Sr3BiMn2Ti2O12 (Cc) by r2SCAN meta-GGA => formation energy -2.79 eV/atom
Ti4NiBe3 (Im-3m) by r2SCAN meta-GGA => formation energy -0.20 eV/atom
Ag2ZnPtS4 (P2_1/c) by r²SCAN+rVV10 => formation energy -0.32 eV/atom
Ba5Mo2Tc3O15 (P6_3/mmc) by SCAN => formation energy -2.54 eV/atom
alpha-dirhodium trioxide by r2SCAN meta-GGA => formation energy -0.90 eV/atom [experimental value: Rh2O3 (phase not stated): formation enthalpy -91.5 kcal/mol (298 K)]
AgHf2Se4 (P6_3/mmc) by r²SCAN+rVV10 => formation energy -1.18 eV/atom
NiNb8Si2Te8 (I222) by r²SCAN+rVV10 => formation energy -0.65 eV/atom
Fr4SrCdPo4 (I222) by r²SCAN+rVV10 => formation energy -1.07 eV/atom
tungsten dinitride (P-6m2) by r2SCAN meta-GGA => formation energy -0.36 eV/atom
CuGa2Si2 (R-3m) by r2SCAN meta-GGA => formation energy 0.16 eV/atom
Mn13O16(PO4)2 (I4_122) by HSE06 hybrid DFT => formation energy -1.98 eV/atom
GeMoO5 (Ima2) by r2SCAN meta-GGA => formation energy -1.92 eV/atom
Li2Ti5Se8 (C2/m) by r2SCAN meta-GGA => formation energy -1.38 eV/atom
TmWO3(PO4) (R-3m) by r²SCAN+rVV10 => formation energy -2.78 eV/atom
GeTaWS7 (P1) by r²SCAN+rVV10 => formation energy -0.71 eV/atom
CuCdSi3As5 (C2) by r²SCAN+rVV10 => formation energy -0.08 eV/atom